According to PBEsol, Ag11AuSn4 (Pm) (close pair) has an energy change ΔE on forming the pair from isolated defects of 0.037 eV. At the MACE-MPA-0 (machine-learned potential) level, Cs4LiNi5S8 (P1, #1) (dopant pair: middle) shows an energy change ΔE on forming the pair from isolated defects of -0.002 eV. At the rMS-RPBEl level, In5SnSe6 (Cm, #8) (dopant pair: middle) (remark: doubtful: it includes the strain energy of another functional's geometry) shows an energy change ΔE on forming the pair from isolated defects of -0.109 eV. At the MS-B86bl level, Ta9Pd25Si2 (C2, #5) (widely separated impurity pair) (remark: doubtful: it includes the strain energy of another functional's geometry) shows an energy change ΔE on forming the pair from isolated defects of 0.893 eV. At the PBEsol level, Rb2I2Cl11F (P1, #1) (short dopant–dopant distance) (remark: doubtful: the cells may differ in a second way, such as a distortion that only some of them made, so their differences needn't come from the stated change) shows an energy change ΔE on forming the pair from isolated defects of -0.045 eV. At the TM level, Hf2ZrTiAsS7 (P1, #1) (dopant pair: middle) (remark: doubtful: it includes the strain energy of another functional's geometry) shows an energy change ΔE on forming the pair from isolated defects of -0.144 eV. At the r2SCAN+D3(BJ) level, In9Ga3SbSe11 (P3, #143) (widely separated impurity pair) shows an energy change ΔE on forming the pair from isolated defects of -0.279 eV. At the LDA level, Hf6Zn5CoN2 (Ima2, #46) (dopant pair: middle) (remark: doubtful: it includes the strain energy of another functional's geometry) shows an energy change ΔE on forming the pair from isolated defects of -0.111 eV. At the MACE-MPA-0 (machine-learned potential) level, Mg6La3Zn3AsP8 (P31m, #157) (short dopant–dopant distance) (remark: doubtful: the cell, or its vacuum, may be too small for this result) shows an energy change ΔE on forming the pair from isolated defects of 0.044 eV. According to PBEsol, SnPt7Al4 (Cm, #8) (widely separated impurity pair) (remark: doubtful: the reference from which the result counts may be unsound) has an energy change ΔE on forming the pair from isolated defects of 0.965 eV. According to HSE06, Ti8MoSi3C3 (Cm, #8) (dopant pair: middle) (remark: doubtful: it includes the strain energy of another functional's geometry) has an energy change ΔE on forming the pair from isolated defects of -0.019 eV. According to optB88-vdW, Rb3K3Pd3SiC5 (P31m, #157) (short dopant–dopant distance) (remark: doubtful: it includes the strain energy of another functional's geometry) has an energy change ΔE on forming the pair from isolated defects of -0.563 eV. At the HSE06 level, Hf2Sn2Ge4SO15 (Cm, #8) (widely separated impurity pair) (remark: doubtful: it includes the strain energy of another functional's geometry) shows an energy change ΔE on forming the pair from isolated defects of -0.617 eV. At the PBEsol level, Ga7HgP4As4 (P1, #1) (short dopant–dopant distance) shows an energy change ΔE on forming the pair from isolated defects of -0.139 eV. At the LDA level, Ag4Cu4PO5 (C2, #5) (short dopant–dopant distance) (remark: doubtful: it includes the strain energy of another functional's geometry) shows an energy change ΔE on forming the pair from isolated defects of -0.593 eV. According to r²SCAN, Al11RhO18 (Cm, #8) (short dopant–dopant distance) has an energy change ΔE on forming the pair from isolated defects of 0.106 eV. According to mBEEF, ordered Zr3NiSi2.5Ge0.5 (P1, #1) (dopant pair: middle) (remark: doubtful: it includes the strain energy of another functional's geometry) has an energy change ΔE on forming the pair from isolated defects of 0.010 eV. At the CHGNet 0.3.0 (machine-learned potential) level, Mg3Cd3Hg9P2Te13 (Cm, #8) (short dopant–dopant distance) shows an energy change ΔE on forming the pair from isolated defects of -0.174 eV. According to r2SCAN+rVV10+SOC, ordered Cu2ZnSiTe0.5Se3.5 (Cc, #9) (dopant pair: middle) (remark: doubtful: it includes the strain energy of another functional's geometry) has an energy change ΔE on forming the pair from isolated defects of -0.051 eV. According to PBEsol, Ag2In9Pb (P1, #1) (dopant pair: middle) (remark: doubtful: the k-mesh, or the interpolation on it, may be too coarse) has an energy change ΔE on forming the pair from isolated defects of -0.058 eV. At the HSE12s level, Zr4Ni7PdSb4 (P-6m2, #187) (short dopant–dopant distance) (remark: doubtful: it includes the strain energy of another functional's geometry) shows an energy change ΔE on forming the pair from isolated defects of -0.006 eV. At the rVV10 level, CdIn7Se8 (P-6m2, #187) (short dopant–dopant distance) (remark: doubtful) shows an energy change ΔE on forming the pair from isolated defects of -0.097 eV. At the HSE12 level, Y3MnAlPS6 (P1, #1) (widely separated impurity pair) (remark: not the ground state; doubtful: it includes the strain energy of another functional's geometry) shows an energy change ΔE on forming the pair from isolated defects of -0.122 eV. According to r2SCAN+SOC, ScTi7In2C4P2 (Aem2, #39) (widely separated impurity pair) (remark: doubtful: it includes the strain energy of another functional's geometry) has an energy change ΔE on forming the pair from isolated defects of -0.039 eV. At the HSE06 level, Mg2Ga10B3N3P12 (Cm, #8) (widely separated impurity pair) (remark: doubtful: it includes the strain energy of another functional's geometry) shows an energy change ΔE on forming the pair from isolated defects of 1.681 eV. According to TM, a 2D slab of In4S5Br (short dopant–dopant distance) (remark: doubtful: it includes the strain energy of another functional's geometry) has an energy change ΔE on forming the pair from isolated defects of -0.289 eV. According to PBEsol, Ga7NiSb8 (Fmm2, #42) (short dopant–dopant distance) (remark: doubtful) has an energy change ΔE on forming the pair from isolated defects of -0.196 eV. At the MACE-MPA-0+D3(BJ) (machine-learned potential) level, In4Al7GeP12 (P1, #1) (widely separated impurity pair) shows an energy change ΔE on forming the pair from isolated defects of 0.137 eV. According to r²SCAN, PtAu5Zn2 (Pm, #6) (short dopant–dopant distance) (remark: doubtful) has an energy change ΔE on forming the pair from isolated defects of -0.154 eV. According to PBEsol, Cu10In5B5As2S18 (P1, #1) (short dopant–dopant distance) has an energy change ΔE on forming the pair from isolated defects of -0.192 eV. According to r2SCAN+SOC, Hf2W10Mo9C21 (P31m, #157) (short dopant–dopant distance) (remark: doubtful: it includes the strain energy of another functional's geometry) has an energy change ΔE on forming the pair from isolated defects of 0.154 eV. At the HSE06 level, Ta4Co7IrAl4 (Amm2, #38) (dopant pair: middle) (remark: doubtful: it includes the strain energy of another functional's geometry) shows an energy change ΔE on forming the pair from isolated defects of -0.053 eV.